Simulation summary

We ran harmonic transition-state theory on optB88-vdW//rev-vdW-DF2 on the splitting of surface-bound N2H4 into 2 surface-bound NH2 fragments on iridium(111) with a pre-existing fluorine coverage of 7.8 atoms per nm² (1.03 nm² cell) (remark: the same calculation in rev-vdW-DF2 missed its lab check on clean surfaces' barriers) and found that its log10 of the forward rate constant in s⁻¹ (200 °C) is 7.2, its log10 of the forward rate constant in s⁻¹ (300 °C) is 8.4, its log10 of the forward rate constant in s⁻¹ (400 °C) is 9.3 and its log10 of the backward rate constant in s⁻¹ (300 °C, per site at unit coverages) is 7.3.
We ran harmonic transition-state theory on RPBE//rev-vdW-DF2 on the reaction Ru(C2H5)Cp(CO)2* → Ru(C2H5)(CO)2* + (Cp)* on Ru(10-11) (remark: DFT didn't follow the whole path) and found that its log10 of the forward rate constant in s⁻¹ (200 °C) is 10.4, its log10 of the forward rate constant in s⁻¹ (300 °C) is 10.9, its log10 of the forward rate constant in s⁻¹ (400 °C) is 11.2, its log10 of the backward rate constant in s⁻¹ (300 °C, per site at unit coverages) is -3.0 and its log10 of the reaction probability per collision from the gas (300 °C) is -2.4.
When Mo(cyclo-CCHCHCHCH)(CO)2(NO)* → Mo(CO)2(NO)* + cyclo-CCHCHCHCH* on Mo(321) is calculated with harmonic transition-state theory on RPBE//rev-vdW-DF2 (remark: an adsorbate's ring lies on the surface, and has nearly left its metal), the log10 of the forward rate constant in s⁻¹ (200 °C) is 1.5, the log10 of the forward rate constant in s⁻¹ (300 °C) is 3.5 and the log10 of the forward rate constant in s⁻¹ (400 °C) is 5.0.
When Al(CH3)3Cl* → Al(CH3)3* + Cl* on Rh(100) is calculated with harmonic transition-state theory on r2SCAN+rVV10//rev-vdW-DF2 (remark: the same calculation in rev-vdW-DF2 missed its lab check on barriers; further bonds break past the saddle), the log10 of the forward rate constant in s⁻¹ (200 °C) is 10.5, the log10 of the forward rate constant in s⁻¹ (300 °C) is 11.0, the log10 of the forward rate constant in s⁻¹ (400 °C) is 11.3 and the log10 of the backward rate constant in s⁻¹ (300 °C, per site at unit coverages) is -2.8.